Simulation summary

Sn3AlSr4 (Pmm2) by r2SCAN → density of states at the Fermi energy 0.27 per eV per atom
GaPtLi2 (F-43m) by r2SCAN → density of states at the Fermi energy 0.33 per eV per atom